First-principles data

| Formula | Symmetry | Theory | Result |
|---|---|---|---|
| TlY3O6 | R-3 | r²SCAN | electronic contribution to the dielectric constant from r2SCAN 4.16 |
| tetragonal RbNbO3 | P4mm | G₀W₀@r²SCAN (with r²SCAN's spin-orbit coupling added) | theoretical direct QP gap (G₀W₀+SOC) 4.43 eV; theoretical Eg,dir − Eg (G0W0+SOC) 1.00 eV |